Q: What does DFT (PBEsol) give for the (11-20) surface of MgCdTe2 in R3m (7.0 Å film)?
A: The IP is 5.5 eV.

Task: estimate the WC result for a γ''-FeN(110) slab (9.0 Å film).
Answer: electron work function 5.0 eV

Task: estimate the r2SCAN meta-GGA result for the point defect O_N (site 3 of 5) in Sc3InN4 in Pmmm (1 in 16).
Answer: substitution energy E_sub -2.7 eV

Task: estimate the DFT (PBEsol) result for Cd3ZnSe4 in P-43m.
Answer: lattice parameter a 5.973 Å